Computed values

Task: estimate the r²SCAN result for TiCoNi₂ (P6₃/mmc, #194).
Answer: r²SCAN magnetocrystalline anisotropy field 2.6 T, magnetic hardness parameter κ (r2SCAN) 2.42, BH_max limit from the r2SCAN functional 9 kJ/m³ and magnetic polarization (J = μ_0M) from r2SCAN 0.22 T